Q: What does HISS give for HgSnSe (P3m1) (remark: doubtful: the gap is so narrow that the bands may be inverted)?
A: The hole effective mass (harmonic mean over directions) is 0.370 mₑ.

Task: estimate the MVS result for BiLaCaTe (R3m).
Answer: hole effective mass (harmonic mean over directions) 0.471 mₑ

Q: What does r2SCAN meta-GGA give for CsPdBr3 (C2/m)?
A: The hole effective mass (harmonic mean over directions) is 2.168 mₑ.

Q: What does r2SCAN meta-GGA give for SnCaTe2 (P4/mmm)?
A: The hole effective mass (harmonic mean over directions) is 0.048 mₑ.

Task: estimate the DFT (PBEsol) result for CsRbAg2S2 (P4mm).
Answer: hole effective mass (harmonic mean over directions) 0.794 mₑ, arithmetic mean of the Voigt and Reuss shear moduli 12.97 GPa, Young's modulus E in the Hill approximation 33.18 GPa, elastic stiffness coefficient c11 54.05 GPa and elastic stiffness coefficient c12 11.59 GPa

Task: estimate the DFT (PBEsol) result for Tl2SrPbBr6 (R3) (remark: doubtful).
Answer: hole effective mass (harmonic mean over directions) 1.774 mₑ

Q: What does SCAN+rVV10 give for Sn3Ti2S7Se3 (P3m1)?
A: The hole effective mass (harmonic mean over directions) is 0.242 mₑ.

Task: estimate the AM05+SOC result for half-Heusler IrNbGe (F-43m) (remark: doubtful).
Answer: hole effective mass (harmonic mean over directions) 1.652 mₑ

Q: What does LMBJ give for ScCa2O3Cl (P4/nmm)?
A: The hole effective mass (harmonic mean over directions) is 1.832 mₑ.

Q: What does DFT (PBEsol) give for ZrRuAl2 (F-43m)?
A: The hole effective mass (harmonic mean over directions) is 0.451 mₑ, the arithmetic mean of the Voigt and Reuss shear moduli is 41.91 GPa, the Young's modulus E in the Hill approximation is 115.6 GPa, the elastic stiffness coefficient c11 is 173.0 GPa and the elastic stiffness coefficient c12 is 152.0 GPa.

Q: What does TASK give for CsTaAs2 (I-42d)?
A: The hole effective mass (harmonic mean over directions) is 0.213 mₑ.

Q: What does TASK give for ordered Zn0.5Hg0.5S0.25Se0.5Te0.25 (Pmm2) (remark: doubtful)?
A: The hole effective mass (harmonic mean over directions) is 0.206 mₑ.

Q: What does SOGGA give for Nb2BaO6 (C2/m)?
A: The hole effective mass (harmonic mean over directions) is 1.296 mₑ.

Q: What does TASK give for KFrBr2 (R-3m) (remark: doubtful)?
A: The hole effective mass (harmonic mean over directions) is 1.852 mₑ.

Q: What does vdW-DF-C09 give for Ga4Al2InP4Sb3 (Cm) (remark: doubtful: the gap is so narrow that the bands may be inverted)?
A: The hole effective mass (harmonic mean over directions) is 0.267 mₑ.

Task: estimate the DFT (PBEsol) result for ordered Cs0.5K1.5AgSb (Pm) (remark: doubtful).
Answer: hole effective mass (harmonic mean over directions) 2.555 mₑ

Q: What does r2SCAN meta-GGA give for Mg4HgSe2Te3 (Imm2)?
A: The hole effective mass (harmonic mean over directions) is 0.482 mₑ.

Task: estimate the MS-B86bl result for ordered Mg0.5Cd0.5O (Pmmn).
Answer: hole effective mass (harmonic mean over directions) 1.265 mₑ

Task: estimate the r2SCAN meta-GGA result for ordered Hg0.25Mg0.25Zn0.5Se0.25Te0.75 (Pm).
Answer: hole effective mass (harmonic mean over directions) 0.231 mₑ, ω_max(Γ) of the simulation cell 281.9 cm-1 and mixing energy relative to HgZn3SeTe3 and HgMg3SeTe3 in the Amm2 structure 17.05 meV per atom

Q: What does r2SCAN+rVV10 give for ordered Zn0.75Cd0.25AsP (P1)?
A: The hole effective mass (harmonic mean over directions) is 0.240 mₑ and the mixing energy relative to CdAsP and ZnAsP in the I212121 structure is 5.035 meV per atom.

Q: What does r2SCAN+SOC give for BiLi3S4 (I-42m)?
A: The hole effective mass (harmonic mean over directions) is 0.667 mₑ.

Task: estimate the r2SCAN meta-GGA result for Pb3CdSTe3 (Amm2).
Answer: hole effective mass (harmonic mean over directions) 0.203 mₑ

Task: estimate the BEEF-vdW result for AlTlBeSe4 (I-4).
Answer: hole effective mass (harmonic mean over directions) 0.301 mₑ, arithmetic mean of the Voigt and Reuss shear moduli 21.48 GPa, Young's modulus E in the Hill approximation 53.83 GPa, elastic stiffness coefficient c11 54.13 GPa and elastic stiffness coefficient c12 23.46 GPa

Q: What does r2SCAN meta-GGA give for Mg2LaAgF8 (I4/mmm) (remark: doubtful)?
A: The hole effective mass (harmonic mean over directions) is 6.843 mₑ.